DFT results

Task: estimate the r²SCAN result for rhombohedral Hf6NS in R-3, #148.
Answer: interband contribution to ε2 at 3 eV 15 and interband contribution to ε2 at 5 eV 6.2

Task: estimate the r²SCAN result for Ba2Pd17 in R-3m.
Answer: interband contribution to ε2 at 0.5 eV 93, interband contribution to ε2 at 0.75 eV 58, interband contribution to ε2 at 1 eV 41, interband contribution to ε2 at 1.25 eV 31, interband contribution to ε2 at 1.5 eV 25 and interband contribution to ε2 at 2 eV 17

Task: estimate the r²SCAN result for tetragonal TaVRh2 in P4/mmm, #123.
Answer: interband contribution to ε2 at 3 eV 24 and interband contribution to ε2 at 5 eV 13

Q: What does r²SCAN give for tetragonal NiCu6Au in P4/mmm, #123?
A: The interband contribution to ε2 at 0.5 eV is 89, the interband contribution to ε2 at 0.75 eV is 88, the interband contribution to ε2 at 1 eV is 40, the interband contribution to ε2 at 1.25 eV is 26, the interband contribution to ε2 at 1.5 eV is 19 and the interband contribution to ε2 at 2 eV is 14.

Task: estimate the r²SCAN result for orthorhombic Sc4GaCBi in Cmcm, #63.
Answer: interband contribution to ε2 at 3 eV 13 and interband contribution to ε2 at 5 eV 8.5

Q: What does r²SCAN give for tetragonal TiMnGa2 in P4/mmm, #123?
A: The interband contribution to ε2 at 3 eV is 13 and the interband contribution to ε2 at 5 eV is 12.

Q: What does r²SCAN give for hexagonal ZnGa3Al3 in P63/m, #176?
A: The interband contribution to ε2 at 0.5 eV is 384, the interband contribution to ε2 at 0.75 eV is 146, the interband contribution to ε2 at 1 eV is 58, the interband contribution to ε2 at 1.25 eV is 30, the interband contribution to ε2 at 1.5 eV is 17 and the interband contribution to ε2 at 2 eV is 6.9.

Q: What does r2SCAN+rVV10 give for orthorhombic La2NiAs in Cmcm, #63?
A: The interband contribution to ε2 at 0.5 eV is 37, the interband contribution to ε2 at 0.75 eV is 24, the interband contribution to ε2 at 1 eV is 20, the interband contribution to ε2 at 1.25 eV is 13, the interband contribution to ε2 at 1.5 eV is 11 and the interband contribution to ε2 at 2 eV is 11.

Q: What does r²SCAN give for tetragonal Ba2Ag4InGa3 in P-4m2, #115?
A: The interband contribution to ε2 at 0.5 eV is 68, the interband contribution to ε2 at 0.75 eV is 37, the interband contribution to ε2 at 1 eV is 31, the interband contribution to ε2 at 1.25 eV is 32, the interband contribution to ε2 at 1.5 eV is 27 and the interband contribution to ε2 at 2 eV is 15.

Q: What does r²SCAN give for CaHfRu6B4 in Pmmm?
A: The interband contribution to ε2 at 3 eV is 16 and the interband contribution to ε2 at 5 eV is 8.6.

Q: What does r²SCAN give for LaMg3Ag4 in R-3m?
A: The interband contribution to ε2 at 0.5 eV is 69, the interband contribution to ε2 at 0.75 eV is 75, the interband contribution to ε2 at 1 eV is 43, the interband contribution to ε2 at 1.25 eV is 23, the interband contribution to ε2 at 1.5 eV is 18 and the interband contribution to ε2 at 2 eV is 13.

Task: estimate the r²SCAN result for monoclinic V6C5 in C2/m.
Answer: interband contribution to ε2 at 0.5 eV 66, interband contribution to ε2 at 0.75 eV 57, interband contribution to ε2 at 1 eV 46, interband contribution to ε2 at 1.25 eV 37, interband contribution to ε2 at 1.5 eV 30 and interband contribution to ε2 at 2 eV 21

Q: What does r²SCAN give for orthorhombic SrNiSn4 in Cmcm, #63?
A: The interband contribution to ε2 at 3 eV is 12 and the interband contribution to ε2 at 5 eV is 6.0.

Q: What does r²SCAN give for tetragonal Zr3In in I4/mmm, #139?
A: The interband contribution to ε2 at 3 eV is 17 and the interband contribution to ε2 at 5 eV is 7.7.

Task: estimate the r²SCAN result for La2Pt4Al3Sn in P-4m2.
Answer: interband contribution to ε2 at 3 eV 6.6 and interband contribution to ε2 at 5 eV 7.6

Q: What does r²SCAN give for hexagonal NaEuPt2P2 in P63/mmc, #194?
A: The interband contribution to ε2 at 0.5 eV is 41, the interband contribution to ε2 at 0.75 eV is 38, the interband contribution to ε2 at 1 eV is 18, the interband contribution to ε2 at 1.25 eV is 12, the interband contribution to ε2 at 1.5 eV is 13 and the interband contribution to ε2 at 2 eV is 11.

Q: What does r²SCAN give for Sc8C3OSe3 in R-3m?
A: The interband contribution to ε2 at 0.5 eV is 43, the interband contribution to ε2 at 0.75 eV is 11, the interband contribution to ε2 at 1 eV is 6.2, the interband contribution to ε2 at 1.25 eV is 3.1, the interband contribution to ε2 at 1.5 eV is 4.0 and the interband contribution to ε2 at 2 eV is 7.3.

Task: estimate the r²SCAN result for tetragonal Ag2Ga2Bi in I4/mmm, #139.
Answer: interband contribution to ε2 at 0.5 eV 51, interband contribution to ε2 at 0.75 eV 41, interband contribution to ε2 at 1 eV 37, interband contribution to ε2 at 1.25 eV 41, interband contribution to ε2 at 1.5 eV 36 and interband contribution to ε2 at 2 eV 24

Task: estimate the r²SCAN result for NiPd5Zn6 in Cmmm.
Answer: interband contribution to ε2 at 3 eV 8.7 and interband contribution to ε2 at 5 eV 7.2

Task: estimate the r²SCAN result for trigonal Sc3SnCN in P-3m1, #164.
Answer: interband contribution to ε2 at 0.5 eV 27, interband contribution to ε2 at 0.75 eV 15, interband contribution to ε2 at 1 eV 24, interband contribution to ε2 at 1.25 eV 24, interband contribution to ε2 at 1.5 eV 16 and interband contribution to ε2 at 2 eV 14

Task: estimate the r²SCAN result for tetragonal Sc5Au4Ga in P4/mmm, #123.
Answer: interband contribution to ε2 at 0.5 eV 89, interband contribution to ε2 at 0.75 eV 30, interband contribution to ε2 at 1 eV 17, interband contribution to ε2 at 1.25 eV 14, interband contribution to ε2 at 1.5 eV 13 and interband contribution to ε2 at 2 eV 10

Q: What does r²SCAN give for hexagonal Ti5Ge3N in P63/mcm, #193?
A: The interband contribution to ε2 at 0.5 eV is 43, the interband contribution to ε2 at 0.75 eV is 34, the interband contribution to ε2 at 1 eV is 26, the interband contribution to ε2 at 1.25 eV is 21, the interband contribution to ε2 at 1.5 eV is 27 and the interband contribution to ε2 at 2 eV is 19.

Task: estimate the r²SCAN result for δ-Pd2Al3.
Answer: interband contribution to ε2 at 0.5 eV 25, interband contribution to ε2 at 0.75 eV 18, interband contribution to ε2 at 1 eV 9.3, interband contribution to ε2 at 1.25 eV 8.5, interband contribution to ε2 at 1.5 eV 12 and interband contribution to ε2 at 2 eV 18

Q: What does r²SCAN give for orthorhombic Y3Cu2Ga9 in Immm, #71?
A: The interband contribution to ε2 at 0.5 eV is 71, the interband contribution to ε2 at 0.75 eV is 41, the interband contribution to ε2 at 1 eV is 33, the interband contribution to ε2 at 1.25 eV is 34, the interband contribution to ε2 at 1.5 eV is 28 and the interband contribution to ε2 at 2 eV is 29.